First-principles data

vdW-DF-C09 predicts that the (10-10) surface of Ca2HfIr3 [P63/mmc] (14.7 Å film) has a calculated band gap of 0.00 eV.
HSE06 predicts that a (001)-oriented surface of triclinic Ni2SeTe2 [P-1, No. 2] (thickness t = 5.0 Å) has a calculated band gap of 0.00 eV.
PBEsol predicts that HfC2 [Cmmm] has a calculated band gap of 0.00 eV.
HSE06 predicts that a (11-20)-oriented surface of rhombohedral RbNbCl6 [R-3, No. 148] (thickness t = 4.7 Å) has a calculated band gap of 3.65 eV.
HSE06 gives a (100)-oriented surface of orthorhombic LuPd2Si [Pnma, No. 62] (thickness t = 7.1 Å) a calculated band gap of 0.00 eV.
DSH predicts that BiSbSi3S9 [P63] has a calculated band gap of 3.25 eV.
HSE12s predicts that tetragonal CuCd2GaS4 [I-42m, No. 121] has a calculated band gap of 2.16 eV.
HSE06 gives a (101)-oriented surface of tetragonal Nb5IrRh4 [P4/mmm, No. 123] (thickness t = 8.4 Å) a calculated band gap of 0.00 eV.
HSE06 gives a (100)-oriented surface of tetragonal Na2HgSe2 [I4/mmm, No. 139] (thickness t = 10.6 Å) a calculated band gap of 1.15 eV.
HSEsol predicts that a (001)-oriented surface of tetragonal Hf2CrN3 [I4/mmm, No. 139] (thickness t = 19.7 Å) has a calculated band gap of 0.00 eV.
HSEsol predicts that a (100)-oriented surface of tetragonal TiCu8 [I4/mmm, No. 139] (thickness t = 7.7 Å) has a calculated band gap of 0.00 eV.
vdW-DF3-opt2 predicts that a (11-20)-oriented surface of trigonal ordered In0.5Al1.5NAs [P3m1, No. 156] (thickness t = 9.1 Å) has a calculated band gap of 0.18 eV.